First-principles data

r²SCAN + SOC + Boltzmann transport with a constant mean free path predicts that AlY3C3 in Pmma, no. 51 (crystal structure from r2SCAN, cell edges b, a, c in order of increasing length) (remark: not checked against measurements; without dispersion, so weakly bound layers or chains may lie too far apart) has a [ρ(B) − ρ(0)]/ρ(0) (orbital, B ⊥ J, mean of three axes, Bλ = 100 T nm) of 0.96 %, a [ρ(B) − ρ(0)]/ρ(0) (orbital, B ⊥ J, mean of three axes, Bλ = 1000 T nm) of 36 %, a longitudinal orbital magnetoresistance Δρ/ρ at Bℓ = 100 T nm, averaged over three axes of 0.28 % and a longitudinal orbital magnetoresistance Δρ/ρ at Bℓ = 1000 T nm, averaged over three axes of 6.3 %.
r²SCAN+rVV10 predicts that the reaction Si-H + H2O → Si-OH + H2 of one molecule with one Si-H bond in a-SiCN:H (39 at.% H, Si36N22C28H54) (at one 1.49 Å bond picked as typical, with the attacked Si bonded to 1 H and 3 C, and the leaving H to 1 Si, in the product) (remark: the glass is a bond-switching model) has an atoms-in-molecules (AIM) charge on the Si undergoing attack of 2.91 e and an AIM charge on the oxygen atom from the reactant molecule of -1.45 e.
B3LYP-D4/C-PCM with no outer waters gives the singly charged C6H4N3 anion in the aqueous phase (singlet; ligand, in any protonation state: benzotriazole) a ZPE correction of 244.1 kJ mol⁻¹.
ωB97M-V/SMD//B3LYP-D4 predicts that the aqueous cleavage of the Si-H bond of Si(SiH3)2(OH)-H (a cluster model of silicon) by OH⁻ (3 further explicit waters, etchant at 1 mol/L, associative path) (remark: this method missed its lab check; the change with temperature is unreliable) has an activation free energy at 80 °C (largest rise from the reactants or any earlier minimum) of 54.2 kJ mol⁻¹ and a log10 of the per-bond transition state theory rate in s⁻¹ at 80 °C in 1 M etchant of 4.8.
r²SCAN predicts that La substituting for Hf in a stack of amorphous HfO2 sandwiched between TiN(001) electrodes, with 5.2 nm⁻² of excess O (site coordinated to 1 N and 7 O, 2.9 Å from the electrode's surface plane at interface 1, 8.6×10¹³ cm⁻²) (remark: one site in one model; includes a wider rearrangement of the stack; not checked against measurements) has a defect formation energy at the Fermi energy of the electrode relative to double-hcp lanthanum and hcp hafnium of -0.10 eV.
HSE06 predicts that an oxygen divacancy (V_{O}–V_{O}) in ZrHfO4 in Pc, no. 7 (polar orthorhombic phase, Hf and Zr in alternate (001) planes, charge -1, spin 1/2, on the O site with 2 Hf and 2 Zr at a mean 2.19 Å and the O site with 2 Hf and 2 Zr at a mean 2.19 Å, about C1 symmetry, nucleus: Zr with 5 O at 2.12 to 2.28 Å, with the most spin) (remark: hardly checked against measurements for such a metal; this charge is never the stable one; much of the isotropic part may be the PAW potential's error; the isotropic part is numerically unsure by about 3 MHz; the orbital term is left out, and may be large; the isotropic part lacks core polarization) has a smallest-magnitude principal value of the ⁹¹Zr hyperfine tensor of 27.2 MHz, an A(⁹¹Zr) principal value (middle in magnitude) of 34.3 MHz and an A(⁹¹Zr) principal value (largest in magnitude) of 62.3 MHz.
transition-state theory on ωB97M-V//PBE0-D3(BJ) predicts that the gas-phase reaction B(OtBu)3 + H2O → B(OH)(OtBu)2 + tBuOH (remark: not checked against measurements; the barrier from the reactants' complex may be much higher) has a log10 of the rate per molecule in s⁻¹ at a co-reactant partial pressure of 100 Pa and 200 °C of -8.4, a log10 of the rate per molecule in s⁻¹ at a co-reactant partial pressure of 100 Pa and 300 °C of -6.5 and a log10 of the rate per molecule in s⁻¹ at a co-reactant partial pressure of 100 Pa and 400 °C of -5.2.
scalar-relativistic LDA predicts that the isolated neutral Fe–W diatomic system (lowest-energy electronic solution found, vs. two non-interacting atoms) (remark: not checked against measurements; lacks spin-orbit coupling, which matters here) has an interaction energy ΔE_int at 1.6 Å of -2.250 eV, an interaction energy ΔE_int at 1.8 Å of -4.516 eV and an interaction energy ΔE_int at 2 Å of -4.439 eV.
HSE06-D3//r²SCAN+rVV10 gives NMe3 adsorbed on amorphous SiO2 with 4.1 F per nm² (coverage 0.69 per nm², intact) (remark: not checked against measurements; one small patch, and a learned potential made the glass; the surface is metastable, as it has a lower form) a binding energy to the surface (negative if bound) of -0.54 eV.
ωB97M-V//r²SCAN+rVV10 gives AlCl3 adsorbed on fluorinated α-Al2O3(0001), with 5.1 terminal F and 5.1 bridging F per nm² (coverage 0.73 per nm², intact) (remark: not checked against measurements) an adsorption energy relative to ½ Al2Cl6 of -0.88 eV.
r²SCAN predicts that Pd2LuSi in Pnma, no. 62 (r2SCAN-optimized geometry, lattice parameters a > b > c) has a Fermi velocity averaged over the Fermi surface of 4.12 ×10⁵ m/s.
r²SCAN+rVV10 gives one Ru atom on free-standing pristine graphene, at 4% biaxial tension (at the relaxed adatom position) a QB(Ru) of 0.52 e, a Hirshfeld spin moment of Ru of 1.72 μ_B, a N↑ − N↓ of 2 μ_B and a minimum Ru–C distance of 2.24 angstrom.
r²SCAN+rVV10 predicts that atomic H adsorbed on Ge(100)-(2×1), with one SH and one H on each dimer, and every SH on the same side of the row (adsorbate loading of 0.78 per nm²) (remark: a bond of the surface opens) has a shortest bond length between an H atom of the adsorbate and an Ge atom of the surface of 1.54 angstrom.
transition-state theory on optB88-vdW//r²SCAN+rVV10 predicts that tetrakis(dimethylamido)hafnium adsorbed on a full inhibitor layer of aniline (bound by aniline + OH* → C6H6N* + H2O; 4.2 per nm²), less one molecule per cell, on Cu2O(100) with 5.6 bridging OH per nm² (a model of copper's native oxide) (1.43 nm² cell) (remark: not checked against measurements; with estimated vibrations) has an Arrhenius desorption activation energy of the intact molecule at 250 °C of 1.06 eV, a log10 of the molecular desorption rate constant in s⁻¹ at 150 °C of 6.5, a log10 of the molecular desorption rate constant in s⁻¹ at 250 °C of 8.9 and a log10 of the molecular desorption rate constant in s⁻¹ at 350 °C of 10.5.
binary-encounter-Bethe (BEB) theory on Hartree-Fock orbitals with an ωB97M-V threshold predicts that gaseous HfH2Cl (name: chlorodihydridohafnium) (remark: not checked against measurements; Hartree-Fock's electronic state may differ from DFT's) has a rate coefficient for ionization by electron impact (Maxwell–Boltzmann distribution, k_BT_e = 2 eV) of 4.1e-16 m³/s, a rate coefficient for ionization by electron impact (Maxwell–Boltzmann distribution, k_BT_e = 3 eV) of 2.8e-15 m³/s, a rate coefficient for ionization by electron impact (Maxwell–Boltzmann distribution, k_BT_e = 5 eV) of 1.6e-14 m³/s and a rate coefficient for ionization by electron impact (Maxwell–Boltzmann distribution, k_BT_e = 10 eV) of 7.3e-14 m³/s.
optB88-vdW//rev-vdW-DF2 gives the reaction Mo((CH3)3CN)* → Mo(CH3C(CH2)(CH3)N)* + H* on Si-terminated Mo3Si(110) (remark: this method puts whole depositions too far uphill) an energy of reaction with all species adsorbed separately of 0.66 eV.